DFT results

## Ca2C12As in P-3m1, no. 164
r2SCAN results
density ρ: 2.77 g/cc
decomposition energy ΔEd (compound minus competing phases): -22 meV per atom
cohesive energy: 6.84 eV/atom
density of states at the Fermi level: 0.15 per eV per atom

## HgPbO3 in P6_3/mmc, no. 194
r2SCAN results
density ρ: 6.93 g/cc
decomposition energy ΔEd (compound minus competing phases): 275 meV per atom
cohesive energy: 2.79 eV/atom
density of states at the Fermi level: 0.10 per eV per atom

## Ca2BaP2 in P-3m1, no. 164
r²SCAN+rVV10 results
density ρ: 3.04 g/cc
decomposition energy ΔEd (compound minus competing phases): -37 meV per atom
cohesive energy: 4.11 eV/atom

## CdTe2 in Pa-3, no. 205
r2SCAN results
density ρ: 6.48 g/cc
decomposition energy ΔEd (compound minus competing phases): 65 meV per atom
cohesive energy: 2.18 eV/atom

## cesium iodate in R3m, no. 160
r²SCAN+rVV10 results
density ρ: 5.18 g/cc
decomposition energy ΔEd (compound minus competing phases): -89 meV per atom
cohesive energy: 3.25 eV/atom
experimental value: CsIO3 (monoclinic): density 4.85 g/cm³

## In16O17 in Cm, no. 8
r²SCANh results
density ρ: 5.95 g/cc
decomposition energy ΔEd (compound minus competing phases): 45 meV per atom

## As4S4 in I-42m
r²SCAN+rVV10 results
density ρ: 3.39 g/cc
decomposition energy ΔEd (compound minus competing phases): 29 meV per atom
cohesive energy: 3.20 eV/atom
experimental value: As4S4 (α, monoclinic, P21/c): density 3.506 g/cm³

## Tc3Mo2Nb3 in Pmmm, no. 47
r2SCAN results
density ρ: 9.97 g/cc
decomposition energy ΔEd (compound minus competing phases): 34 meV per atom
cohesive energy: 6.45 eV/atom
density of states at the Fermi level: 0.34 per eV per atom

## CrNiO2 in P2_1/m, no. 11
r2SCAN results
density ρ: 5.46 g/cc
decomposition energy ΔEd (compound minus competing phases): 107 meV per atom
cohesive energy: 5.16 eV/atom
density of states at the Fermi level: 0.03 per eV per atom

## IrFeSb5Te in C2/m, no. 12
r2SCAN results
density ρ: 8.34 g/cc
decomposition energy ΔEd (compound minus competing phases): 40 meV per atom
cohesive energy: 3.54 eV/atom

## Cd2AgBaNa2P3 in C222_1, no. 20
r2SCAN results
density ρ: 4.55 g/cc
decomposition energy ΔEd (compound minus competing phases): 77 meV per atom
cohesive energy: 2.69 eV/atom

## Au2Li4Te3 in P-3m1, no. 164
r²SCAN+D4 results
density ρ: 6.55 g/cc
decomposition energy ΔEd (compound minus competing phases): 91 meV per atom

## NiAs-type MgPo in P63/mmc
r²SCAN+rVV10 results
density ρ: 6.81 g/cc
cohesive energy: 2.85 eV/atom
experimental value: density 6.7 g/cm³ (NiAs type, calculated from lattice parameters)

## Mg13Ti5O12N6 in C2/m
r2SCAN results
density ρ: 4.08 g/cc
decomposition energy ΔEd (compound minus competing phases): 16 meV per atom
cohesive energy: 5.59 eV/atom
density of states at the Fermi level: 0.11 per eV per atom

## Ta16B15 in Cmcm
r2SCAN results
density ρ: 14.29 g/cc
decomposition energy ΔEd (compound minus competing phases): 4 meV per atom
cohesive energy: 7.96 eV/atom
density of states at the Fermi level: 0.19 per eV per atom

## GaCoGe in F-43m, no. 216
r2SCAN results
density ρ: 7.67 g/cc
decomposition energy ΔEd (compound minus competing phases): 77 meV per atom
cohesive energy: 3.87 eV/atom
density of states at the Fermi level: 0.61 per eV per atom